Calculated properties

Q: What does PET-OMAD-S (machine-learned potential) give for Sn₂SiGe₃ in No. 44 (remark: without LO-TO splitting)?
A: The highest Γ-point phonon frequency is 343 cm^-1.

Task: estimate the LDA result for BaAg₂TiS₄ in No. 23 (remark: without LO-TO splitting).
Answer: highest Γ-point phonon frequency 417 cm^-1